Simulation summary

[r²SCAN+rVV10] (101) surface of α-cristobalite SiO₂ with 4.9 Q³ silanols/nm², band of the bend of OH bonded to Hf (mixed with the torsion of OH bonded to Hf; one mode per cell) at the reacting site after the step O-HfBr3* + H2O → O-HfBr2(OH)* + HBr (earlier: HfBr4 binds at O-H and loses Br as HBr), cell area 1.6 nm² (remark: not checked against measurements; the product may have lower forms; less sure, as it couples to atoms that were held): surface-normal component of the infrared intensity per cell = 71 km/mol